DFT results

When Ru2LaBaGe2 (space group P4mm) is calculated with DFT-r2SCAN, the cell parameter a is 4.350 Å and the lattice constant c is 7.886 Å.